When one impact of a neutral 35 eV Ar atom on Si(100)-2×1 fully covered by Br-Si-Si-Br dimers (incident along the normal, aimed at a point 0.1 Å from the highest Si atom, on a line that passes 0.77 Å from Br 2.1 Å above the top and 0.10 Å from Si at the top, slab at 0 K, depths below the host's highest atom, negative above it) is calculated with r2SCAN molecular dynamics (remark: one trajectory, not a mean), the projectile nearest-neighbour distance after 1 fs is 3.85 Å, the projectile nearest-neighbour distance after 6 fs is 3.22 Å, the projectile nearest-neighbour distance after 11 fs is 2.60 Å, the projectile nearest-neighbour distance after 16.2 fs is 2.00 Å, the projectile nearest-neighbour distance after 22.2 fs is 1.57 Å and the projectile nearest-neighbour distance after 23.8 fs is 1.55 Å.
We ran LAK on LaIr2 in Fd-3m (r2SCAN structure) and found that its resistivity–mean free path product, constant-λ approximation is 32.5 ×10⁻¹⁶ Ω m².
When an O atom (bonded to 1 In and 2 Ga; 3.64 Å from the defect) at interstitial H (charge -1; as H on metal; nearest metals In at 1.9 Å, Zn at 1.9 Å, In at 2.3 Å, Ga at 3.1 Å and In at 3.3 Å) in a-InGaZnO$_4$ (low density, 4.75 g/cc) is calculated with HSE06 on r2SCAN geometries (remark: such values missed their lab check; a learned potential made the glass; usually not the lowest form at this charge; includes a lasting rearrangement of the glass), the ¹⁷O quadrupolar coupling constant C_Q is 4.50 MHz.
When the reaction Al(CH3CH(CH2)CH3)2(CH2CHCH2)* → Al(CH3CH(CH2)CH3)(CH2CHCH2)* + CH3CH(CH2)CH3* on Al/Co-terminated CoAl(110) is calculated with harmonic transition-state theory on optB88-vdW//rev-vdW-DF2 (remark: the same calculation in rev-vdW-DF2 missed its lab check on barriers), the log10 of the reverse reaction rate per site in s⁻¹ at unit coverages and 300 °C is 6.6 and the log10 of the probability of reaction per surface impingement from the gas at 300 °C is 0.0.